First-principles data

When a Zn atom (neighbours O at 1.95, 1.97, 2.00 and 2.04 Å; nearest metal Ga at 3.04 Å; 2.01 Å from the defect) at an O vacancy (charge +2; the missing O was bonded to 2 Ga and 1 Zn; nearest metals Ga at 1.6 Å, Ga at 2.0 Å, Zn at 2.0 Å, Zn at 3.0 Å and Zn at 3.4 Å) in amorphous gallium zinc oxide with an atomic Ga:Zn ratio of 1:1 is calculated with DFT (r2SCAN) (remark: such values missed their lab check; a learned potential made the glass; includes a lasting rearrangement of the glass), the quadrupole coupling C_Q of ⁶⁷Zn is -16.9 MHz and the field-gradient asymmetry η is 0.27. When a Zn atom (bonded to 4 O; 2.70 Å from the defect) at interstitial H (charge -1; as a hydroxyl; nearest metals Zn at 2.5 Å, Zn at 2.6 Å, Ga at 2.7 Å, Zn at 2.7 Å and Ga at 2.7 Å) in amorphous gallium zinc oxide with an atomic Ga:Zn ratio of 1:2 is calculated with DFT (r2SCAN) (remark: such values missed their lab check; a learned potential made the glass; metals trap two of the electrons, and in HSE06 such forms are almost never as stable as charge +1; includes a lasting rearrangement of the glass), the quadrupole coupling C_Q of ⁶⁷Zn is 28.3 MHz and the field-gradient asymmetry η is 0.67. When a Zn atom (bonded to 4 O at 1.88 to 2.14 Å) in amorphous In-Zn oxide (In:Zn = 1:1) (defect-free, quenched sample 5) is calculated with DFT (r2SCAN) (remark: such values missed their lab check; a learned potential made the glass), the quadrupole coupling C_Q of ⁶⁷Zn is 26.4 MHz and the field-gradient asymmetry η is 0.68. When a Zn atom (bonded to 3 O and 1 H; to 4 O without the defect; 1.80 Å from the defect) at an O vacancy holding one H (charge -1; as H on metal; the missing O was bonded to 2 In and 1 Ga; nearest metals In at 1.9 Å, Ga at 1.9 Å, In at 2.4 Å, Zn at 2.6 Å and Zn at 3.3 Å) in non-crystalline In–Ga–Zn oxide with [In]:[Ga]:[Zn] = 2:1:3 is calculated with LAK on r2SCAN geometries (remark: such values missed their lab check; a learned potential made the glass; it may ionize in a larger cell; metals trap two of the electrons, and in HSE06 such forms are almost never as stable as charge +1), the quadrupole coupling C_Q of ⁶⁷Zn is 25.7 MHz. When a Zn atom (bonded to 4 O at 1.91 to 2.04 Å) in amorphous gallium zinc oxide with an atomic Ga:Zn ratio of 1:5 (no defects, quench #5) is calculated with DFT (r2SCAN) (remark: such values missed their lab check; a learned potential made the glass; the sign means little, as η is near 1), the quadrupole coupling C_Q of ⁶⁷Zn is 19.8 MHz and the field-gradient asymmetry η is 0.90. We ran HSE06 on r2SCAN geometries on a Zn atom (neighbours O at 1.89, 1.96 and 1.97 Å; H at 1.73 Å; nearest metal In at 2.98 Å; 1.73 Å from the defect) at interstitial H (charge -1; as H on metal; nearest metals Zn at 1.7 Å, In at 2.1 Å, In at 2.2 Å, In at 3.0 Å and In at 3.0 Å) in amorphous indium zinc oxide with an atomic In:Zn ratio of 2:1 (remark: such values missed their lab check; a learned potential made the glass; usually not the lowest form at this charge) and found that its quadrupole coupling C_Q of ⁶⁷Zn is 20.8 MHz and its field-gradient asymmetry η is 0.50. When a Zn atom (bonded to 4 O; 3.09 Å from the defect) at interstitial H (charge +1; as a hydroxyl; nearest metals Ga at 2.3 Å, Zn at 2.6 Å, Zn at 2.6 Å, Ga at 3.1 Å and Zn at 3.1 Å) in amorphous gallium zinc oxide with an atomic Ga:Zn ratio of 2:1 is calculated with LAK on r2SCAN geometries (remark: such values missed their lab check; a learned potential made the glass), the quadrupole coupling C_Q of ⁶⁷Zn is -23.7 MHz. We ran DFT (r2SCAN) on a Zn atom (bonded to 4 O; 3.18 Å from the defect) at an O vacancy (charge 0; the missing O was bonded to 1 In and 3 Zn; nearest metals Zn at 1.7 Å, Zn at 1.9 Å, Zn at 2.0 Å, In at 2.6 Å and Zn at 3.1 Å) in amorphous In-Zn oxide (In:Zn = 1:5) (remark: such values missed their lab check; a learned potential made the glass; it may ionize in a larger cell; the sign means little, as η is near 1) and found that its quadrupole coupling C_Q of ⁶⁷Zn is -10.6 MHz and its field-gradient asymmetry η is 0.99.